Simulation summary

formula & space group & case & functional & remark & result \\
\hline
PtPd8Zn2(100) & C2/m, monoclinic & 13.4 Å film & LDA & doubtful: it includes the strain energy of another functional's geometry & specific surface energy 2.42 J/m^2 \\
Fe2CoNi3(11-20) & P-3m1, trigonal & 4.9 Å film & PBEsol & - & magnetization M 1.58 μ_B/atom \\
TaMoReS6 & - & point defect V_S^0 (next to 1 Re and 2 Ta) in a sheet, 27-atom cell & HSEsol & - & calculated largest eigenvalue gap in the neighborhood of the Fermi level 1.406 eV; calculated energy gap between occupied and unoccupied states 1.406 eV \\
RuPtNi2Al2(110) & P4mm, tetragonal & 3.9 Å film & LDA & - & electronic density of states near the Fermi level (within about 0.2 eV) 0.864 states/eV per atom \\
SrSn2Te3 & Pmc21 & Bi substituting for Sn (6-fold site), 1 in 8 & LDA & doubtful: it includes the strain energy of another functional's geometry & ΔE_sub 0.73 eV \\
CuInSn & R-3m, rhombohedral & - & PBEsol & - & bulk elastic modulus 73 GPa \\
CsLaCdTe3 & Cmcm, orthorhombic & point defect V_La^0, 36-atom cell, from the pure elements & SevenNet-0 (machine-learned potential) & - & formation enthalpy 5.26 eV \\
Ti5RhPd4 & P4/mmm, tetragonal & - & HSE06 & - & electronic density of states near the Fermi level (within about 0.2 eV) 0.920 states/eV per atom \\
LaScNi10 & Pmmm, orthorhombic & point defect C_i^0, 24-atom cell, from the pure elements & r2SCAN & - & formation enthalpy 1.30 eV \\
Sr2IrPt3Ga4 & P-4m2, tetragonal & point defect Ga_Pt^0 (4-fold site), 30-atom cell & r2SCAN & - & avg. 1NN radial relaxation around the defect (+ outward, − inward) 0.016 Å; maximum change in position of a host atom 0.081 Å \\
BaPtZnIn & R3m, rhombohedral & - & r²SCAN+SOC & - & electronic density of states near the Fermi level (within about 0.2 eV) 0.435 states/eV per atom; average band velocity magnitude at EF 4.988 10⁵ m/s \\
MgSnZn2O4 & Cm, monoclinic & - & PBEsol & - & polycrystalline shear modulus in the Voigt-Reuss-Hill approximation 24.80 GPa; E_Hill 68.23 GPa; Poisson's ratio (Voigt–Reuss–Hill average) 0.376; longitudinal wave velocity of the polycrystalline aggregate 4.790 km s⁻¹; isotropic aggregate VS 2.136 km s⁻¹ \\
FeB4O7 & Cmcm, orthorhombic & - & HSE06 & - & calculated energy gap between occupied and unoccupied states 3.861 eV; largest on-site spin moment 3.558 μ_B \\
Sc2MnNiO6(010) & P21/c, monoclinic & 5.3 Å film & HSE06 & not the ground state & electron affinity 3.99 eV \\
Pb2CdO2I2 & C2/m, monoclinic & - & LDA & doubtful & me* 0.42 mₑ \\
Pb2SeTe & Pm & As substituting for Te (site 2 of 3), 1 in 6 & BEEF-vdW & doubtful: it includes the strain energy of another functional's geometry & ΔE_sub 1.30 eV \\
TaWAu & - & (100) film, about 8 Å thick & r2SCAN & - & electronic density of states near the Fermi level (within about 0.2 eV) 0.673 states/eV per atom \\
molybdenite (MoS2) & P63/mmc, hexagonal & point defect Li_Mo, 1 in 8 & r²SCAN+rVV10 & - & lattice parameter along the a axis 3.204 Å; lattice parameter c 12.28 Å; avg. dopant–NN distance (6 neighbors) 2.457 Å; relative change in volume per atom 0.678 % \\
MoSi5C6 & P3m1, trigonal & point defect V_Si^0 (site 1 of 5), 48-atom cell, from the pure elements & SCAN+rVV10 & doubtful: it includes the strain energy of another functional's geometry & formation enthalpy 6.96 eV \\
HfPdIn & P-62m & (10-10) surface, 19.7 Å film & r²SCAN+SOC & doubtful: it includes the strain energy of another functional's geometry & specific surface energy 1.77 J/m^2 \\
ZrSnS2Se2 & C2/m, monoclinic & two-dimensional crystal, 1 layer & HSE06+D3 & - & calculated bandgap energy 0.70 eV \\
CuCd2InSe4 & Cm & (010) surface, 10.5 Å film & r²SCAN+D3(BJ) & - & electron affinity 4.28 eV \\
V4C3Si & P63/mmc, hexagonal & - & LDA & - & electronic density of states near the Fermi level (within about 0.4 eV) 0.633 states/eV per atom \\
SrCa2CuF8 & P-1, triclinic & point defect Cu_i^0, 36-atom cell & DD-r²SCANH & doubtful & calculated largest eigenvalue gap in the neighborhood of the Fermi level 3.844 eV \\